Hg₄Mg₂Se₅S (space group P1) by r²SCAN => ΔHf -0.65 eV per atom
AlInSc₂N₄ (space group P4mm) by HSE06 => ΔHf -1.19 eV per atom
Nb2W3MoC6 (space group Pmm2) by MS1 (remark: doubtful: it includes the strain energy of another functional's geometry) => ΔHf -0.05 eV per atom
InSc₂Y₃N₆ (space group Cmmm) by vdW-DF-cx (remark: doubtful: it includes the strain energy of another functional's geometry) => ΔHf -1.61 eV per atom
In₄BiLa₃O₁₂ (space group Pm) by revTPSS (remark: doubtful: it includes the strain energy of another functional's geometry) => ΔHf -2.26 eV per atom
SnGeSeTe (space group R3m) by PBEsol => ΔHf -0.26 eV per atom
CaZn3Ga (space group I4mm) by MACE-MPA-0 (machine-learned potential) => ΔHf -0.29 eV per atom
RuSnPb (space group Ima2) by OFR2 => ΔHf 0.07 eV per atom
Sr2IrZn (space group R3m) by vdW-DF (remark: doubtful: it includes the strain energy of another functional's geometry) => ΔHf -0.39 eV per atom
Sn₄AuPt₂ (space group R3̄m) by r²SCAN => ΔHf -0.42 eV per atom
IrCoTi (space group Imma) by LDA (remark: doubtful: it includes the strain energy of another functional's geometry) => ΔHf -0.47 eV per atom
Pb₄CaS₅ (space group Immm) by PET-OMat-S (machine-learned potential) => ΔHf -0.86 eV per atom
MnNi6Ga (space group P-6m2) by r²SCAN (remark: doubtful) => ΔHf -0.20 eV per atom
InGa4As3Sb2 (space group R3m) by HSE06 (remark: doubtful: it includes the strain energy of another functional's geometry) => ΔHf -0.32 eV per atom
Ga₃PtNb₂ (space group P6₃/mmc) by r²SCAN+rVV10+SOC (remark: doubtful: it includes the strain energy of another functional's geometry) => ΔHf -0.58 eV per atom
Cu₄Sr₃BaO₆ (space group P1) by optB88-vdW (remark: doubtful: it includes the strain energy of another functional's geometry) => ΔHf -1.97 eV per atom
SnCo₂Fe₂Cu₂Ge₃ (space group Pmm2) by r²SCAN (remark: doubtful) => ΔHf 0.04 eV per atom
ZrHfCN (space group I4̄m2) by HSE06 (remark: doubtful: it includes the strain energy of another functional's geometry) => ΔHf -1.49 eV per atom
VSn2TaSe8 (space group P2/m) by r²SCAN+D3(BJ) => ΔHf -0.60 eV per atom
SnNbHf (space group I4/mmm) by r²SCAN-L (remark: doubtful: it includes the strain energy of another functional's geometry) => ΔHf -0.28 eV per atom
SnFe₁₀Si (space group C2/m) by r²SCAN (remark: doubtful: it includes the strain energy of another functional's geometry) => ΔHf 0.05 eV per atom
CuGe (space group P63/mmc) by HSE06 (remark: doubtful: it includes the strain energy of another functional's geometry) => ΔHf 0.14 eV per atom
LiCsTeBr₆ (space group P312) by mBEEF => ΔHf -1.18 eV per atom
CsAu2F7 (space group C2/c) by r²SCAN+D3(BJ)-ATM => ΔHf -1.65 eV per atom
Zn₃Hg₂Se₄Te (space group R3m) by PBEsol => ΔHf -0.40 eV per atom
Pd₂CaSb (space group Pnma) by HSE06 (remark: doubtful: it includes the strain energy of another functional's geometry) => ΔHf -0.98 eV per atom
Pd₅V₂ (space group C2/c) by PET-OMat-S (machine-learned potential) => ΔHf -0.22 eV per atom
CuAgCs₂BrCl₅ (space group Fmm2) by PBEsol => ΔHf -1.17 eV per atom
GaAlIn₈P₆Sb₄ (space group C2) by r²SCAN => ΔHf -0.29 eV per atom
fluorite-type In₂Au by HSE06 (remark: doubtful: it includes the strain energy of another functional's geometry) => ΔHf -0.27 eV per atom [experiment: formation enthalpy = -18 kcal/mol, or -0.26 eV/atom (298.15 K)]
ZrTiO4 (space group Cm) by PBEsol => ΔHf -3.28 eV per atom [experiment: ZrTiO4 (Pbcn): formation enthalpy = -3.4964 eV/atom (298 K)]
TaLaN₂O (space group Pmc2₁) by r²SCAN+D3(BJ) => ΔHf -2.29 eV per atom